Calculated properties

TiAlGa2O6 [R3] | DFT-PBEsol | enthalpy of formation -2.4 eV/atom
IrCo6 [R-3], (10-11) surface, 8.3 Å film | DFT-PBEsol | surface energy σ 2.9 J/m²
(110)-oriented zinc-blende ZnTe surface, 12.9 Å film | DFT-PBEsol | mean NN distance 2.591 Å | extent of the slab's atomic coordinates along the surface normal 11.13 Å | minimum atomic pair distance r_min 2.570 Å
Al2PAs [R3m], Sn substituting for As, 14.3% Sn | DFT-PBEsol | theoretical largest eigenvalue gap in the neighborhood of the Fermi level 0.769 eV | theoretical energy of the lowest unoccupied state relative to the highest occupied state 0.000 eV